DFT results

PW91 run on hafnium mononitride (P63/mmc, No. 194), +1% biaxial strain in the (0001) plane, other dimensions held finished: electronic density of states at the Fermi level N(E_F) = 0.274 states/eV per atom
PBE run on Ga8As5Sb3 (Cm) finished: E_form = -0.3 eV per atom
r2SCAN run on CuGaSSe (Pmm2) finished: theoretical energy gap = 0.5 eV; vs experimental value: CuGaSSe (I-42d): optical gap 1.92 eV (absorption)
PBE+D3(BJ) run on ordered PtS0.5Se1.5 (P-3m1, No. 164), P-3m1 order with 12% unlike pairs finished: mass per unit volume = 9.555 g/cc, nearest-neighbor distance averaged over all atoms = 2.494 Å, a-axis length = 3.722 Å, unit-cell edge length c = 19.10 Å
PBEsol run on Fe3Ni2 (Fmmm, No. 69) finished: net spin moment = 1.7 Bohr magnetons per atom; vs experimental value: Fe0.6Ni0.4 (alloy, Fm-3m): saturation moment per atom 1.82 μB
PW91 run on K2AgCoF6 (Fm-3m, No. 225) finished: theoretical energy gap = 0.0 eV
PBE run on Ti3Mo3Al2C4 (P3m1, No. 156), +2% biaxial strain in the (10-10) plane, other dimensions held finished: theoretical energy gap = 0.0 eV
PBE run on NiGeAs (F-43m, No. 216) finished: atomic volume = 17 Å³/atom